First-principles data

tetragonal SrYB12 (space group P4/mmm, no. 123) | DFT-r2SCAN | absorption of a small sphere in water (400 to 700 nm) 4.4 μm²/μm³ | absorption of a small sphere in water (700 to 1350 nm) 21 μm²/μm³
Cs3AuCl2 (space group Immm) | r²SCAN+rVV10 | electron mass (along a) 0.53 m_e | electron mass (along b) 1.2 m_e
VFe$_{2}$Ru (space group F$\bar{4}$3m) | DFT-r2SCAN | nearest neighbours (Fe–Fe) 2.54 Å | nearest neighbours (V–Fe) 2.54 Å | nearest neighbours (V–Ru) 2.54 Å
Y$_{4}$Ni$_{3}$Zn (space group Pmm2) | DFT-r2SCAN | field gradient Vzz (Zn) 5.22 ×10²¹ V/m² | field gradient's asymmetry (Zn) 0.90 | quadrupole coupling size (Zn) 15.4 MHz | highest NQR line (Zn) 4.14 MHz
RbHPo (space group Amm2) | r²SCAN+rVV10 | interband ε2 (3 eV) 0.26 | interband ε2 (5 eV) 6.1
triclinic Li2AgMnBr6 (space group P1, no. 1) | r²SCAN+U+rVV10 | states at the Fermi level per eV per atom of its element (Ag 4d) 0.39 | states at the Fermi level per eV per atom of its element (Mn 3d) 0.16 | states at the Fermi level per eV per atom of its element (Br 4p) 0.22
K$_{2}$LiTl$_{3}$I$_{6}$ (space group C2/m) | r²SCAN+rVV10 | band centre from the valence band top (filled shells, I 5p) -1.44 eV
C$_{20}$H$_{14}$CuN$_{10}$O$_{14}$S$_{4}$ (space group P$\bar{1}$) | r²SCAN+rVV10 | electron density of states mass 6.7 m_e | effective density of conduction states at 300 K 4.4e+20 per cm³ | distance to the next conduction band of its spin 0.11 eV | distance to the conduction bottom of the other spin 0.16 eV | hole mass 9.6 m_e | hole density of states mass 8.0 m_e
Cs$_{2}$NaAuBr$_{6}$ (space group I4/mmm) | r²SCAN+rVV10 | field gradient Vzz (Cs) 3.58 ×10²¹ V/m² | field gradient's asymmetry (Cs) 0.00 | quadrupole coupling size (Cs) 0.297 MHz | highest NQR line (Cs) 0.064 MHz | field gradient Vzz (Na) -2.26 ×10²¹ V/m² | field gradient's asymmetry (Na) 0.00
AcMnTeO$_{6}$ (space group Cc) | r²SCAN+U | field gradient Vzz (Mn) -5.38 ×10²¹ V/m² | field gradient's asymmetry (Mn) 0.60 | quadrupole coupling size (Mn) 42.9 MHz | highest NQR line (Mn) 12.1 MHz | field gradient Vzz (Ac) -24.9 ×10²¹ V/m² | field gradient's asymmetry (Ac) 0.06
orthorhombic CsPuWO6 (space group Imma, no. 74) | DFT-r2SCAN | energy of formation -2.6 eV/atom
Pm$_{2}$TbHoN$_{4}$ (space group P2/m) | DFT-r2SCAN | electron density of states mass 0.42 m_e | effective density of conduction states at 300 K 6.9e+18 per cm³ | distance to the next conduction band 0.01 eV | hole mass 0.48 m_e | hole density of states mass 1.0 m_e | effective density of valence states at 300 K 2.5e+19 per cm³